Computed values

AlGaO6Sc2 (P2_1/c, no. 14), (112)-oriented surface / r2SCAN meta-GGA / specific surface energy 1.5 J m⁻²
CsNi3FeO8 (R-3m), (0001) surface / r²SCAN+U (remark: may be polar) / specific surface energy 0.5 J m⁻²